PbBF₅ (Pmn2₁, No. 31) by HSE06+BSE -> median optical transition energy 8.239 eV
sulfur trioxide (P2₁/c, No. 14), +3% biaxial strain in the (001) plane by r2SCAN+D3(BJ) -> median optical transition energy 11.55 eV, elastic strain energy 2.237 meV/atom, average in-plane stress (tensile positive) 1.347 GPa
silicon tetrachloride (I4̄3m, No. 217) by rev-vdW-DF2 -> median optical transition energy 9.976 eV
CaMgCu₂As₂ (P3̄m1, No. 164) by r2SCAN -> median optical transition energy 2.995 eV
Tl₂ZnF₄ (I4/mmm, No. 139), +2% biaxial strain in the (001) plane, other dimensions held by HSE06+BSE -> median optical transition energy 6.620 eV
Fr2NiH4 (I4/mmm), at 3 GPa by r2SCAN -> median optical transition energy 7.561 eV
antifluorite K2ReCl6 (Fm-3m) by evGW@r2SCAN (remark: not the ground state) -> median optical transition energy 12.64 eV
lithium barium orthosilicate (I4̄2m, No. 121), +1% biaxial strain in the (100) plane by r2SCAN -> median optical transition energy 11.48 eV, elastic strain energy 0.816 meV/atom, average in-plane stress (tensile positive) 1.224 GPa
H₂Ca₂O₃ (P3̄m1, No. 164) by rev-vdW-DF2 -> median optical transition energy 9.485 eV
In₄AlP₄Sb (Imm2, No. 44) by r2SCAN -> median optical transition energy 4.269 eV
nitrogen (P6₃/mmc, No. 194) by MN15-L -> median optical transition energy 12.05 eV
Ag₂HgSnS₂Se₂ (Amm2, No. 38) by r2SCAN (remark: doubtful) -> median optical transition energy 3.295 eV